Computed values

HSE06 run on Au4SiO4 (space group P42/n) finished: computed minimum direct band gap = 1.99 eV
r2SCAN+rVV10 run on In3Sb2Te (space group Immm) finished: mean atomic volume = 28.2 Å^3/atom
r2SCAN run on tantalum digermanide (TaGe2) (space group P6222) finished: Fermi velocity (RMS average) = 4.74 10⁵ m/s, plasma frequency along the a axis = 3.82 eV, plasma frequency ωp along b = 3.82 eV, plasma frequency ωp along c = 3.88 eV
r2SCAN run on Zr2Ni2P3 (10-1) (space group C2/m), ISPIN = 1 finished: E_vac − EF = 4.35 eV
r2SCAN run on La2Cu2Sn (space group P4/mbm), (211) surface finished: γ_surf = 0.93 J m⁻²
TASK run on Nb2O2(S2O5)(SO3)2 (space group Pc) finished: computed energy band gap = 2.58 eV
r2SCAN run on MgHfN2 (space group I41/amd) finished: maximum eigenvalue of the hole effective-mass tensor = 0.72 m_e, splitting between the top two valence bands at the VBM = 0.00 eV, smallest separation ΔE_min to the next band for near-edge hole states = 0.00 eV, abs(Ev↑ − Ev↓) = 0.00 eV
r2SCAN run on Sr3Al2Sn4 (space group C2/m) finished: heat of formation = -0.55 eV atom⁻¹
r2SCAN run on Cs2AgNbSe4 (space group Fddd) finished: B0 = 15 GPa
r2SCAN run on ThGeO4 (space group I41/a), (103) surface finished: γ_surf = 1.24 J m⁻²
r2SCAN run on Sr2CaSn5 (space group Cmcm) finished: calculated density = 5.50 g/cm³, decomposition energy (negative if stable) = 36 meV/atom, cohesive energy per atom = 3.35 eV atom⁻¹, DOS at EF = 0.38 per eV per atom
r2SCAN run on YRh3Si2 (010) (space group Imma) finished: γ_surf = 2.08 J m⁻²
Boltzmann equation in r2SCAN, with Se's mass set to 32.1 run on olivine Fe2SiSe4, temperature: 300, grain: 50, mass of: Se, mass: 32.1 finished: r²SCAN BTE mode-averaged phonon linewidth normalized by frequency at 300 K with mass substitution on one element = 2.64 %, coherence fraction κC/(κP + κC) at 300 K from r2SCAN BTE calculations with one element's mass modified = 11.25 %, four-phonon contribution to the total scattering rate of heat-carrying phonons at 300 K with one element's mass modified (BTE, r2SCAN) = 5.6 %, Λ50 at 300 K (phonon BTE, r2SCAN, mass of one element changed) = 33.1 nm
r2SCAN, harmonic run on hexagonal tungsten monocarbide finished: upper limit of the r2SCAN phonon spectrum = 756 cm^-1, r2SCAN frequency of the softest cell-doubling mode (imaginary shown as negative) = 171 cm^-1, r2SCAN ratio of the top to the bottom of the first phonon gap (1 if gapless) = 1.86, volumetric heat capacity at 298 K in the harmonic approximation (r2SCAN) = 2.771 MJ/(m³·K)
r2SCAN run on Ba2Ni5Si4 (space group C2/m) finished: calculated density = 5.62 g/cm³, decomposition energy (negative if stable) = 8 meV/atom, cohesive energy per atom = 4.74 eV atom⁻¹, DOS at EF = 0.48 per eV per atom
r2SCAN run on ZrWTc2 (space group Fm-3m) finished: net magnetic moment μ = 0.00 μB per atom
r2SCAN+rVV10 run on NaErTe2 (space group R-3m) finished: mean atomic volume = 30.5 Å^3/atom
r2SCAN+rVV10 run on C3A (Ca3Al2O6) (space group I4/mmm) finished: phonon thermal conductivity κph in the direction where it is highest, from the Boltzmann equation with r2SCAN at 300 K = 9.18 W/m·K
r2SCAN run on Pd8InBi2 (space group Immm) finished: mean atomic volume = 17.7 Å^3/atom
r2SCAN run on In2SbSe (space group P4/mmm) finished: net magnetic moment μ = 0.00 μB per atom
r2SCAN run on Cu3AsSe2S2 (space group C2) finished: visible light transmittance of a film 10 nm thick = 48 %, plasmonic FOM (−Re ε/Im ε) at 633 nm = 0.00, reflectivity at 633 nm = 31 %, ΔR between polarizations at 633 nm = 6 points, CIELAB a* − b* = 6.3
r2SCAN, intrinsic part, bands filled at 300 K run on Ta4CN3 (space group Pm-3m) finished: r2SCAN spin Hall conductivity with spin polarization parallel to the spin current = 0 ħ/e S/cm, r2SCAN SHC = -249 ħ/e S/cm
r2SCAN run on Dy6IrSe5 (space group C2/m) finished: calculated density = 8.82 g/cm³, decomposition energy (negative if stable) = -55 meV/atom, DOS at EF = 0.55 per eV per atom
r2SCAN run on Sc3TaCo4 (space group P4/mmm) finished: calculated density = 7.50 g/cm³, decomposition energy (negative if stable) = 12 meV/atom, cohesive energy per atom = 5.16 eV atom⁻¹, DOS at EF = 0.41 per eV per atom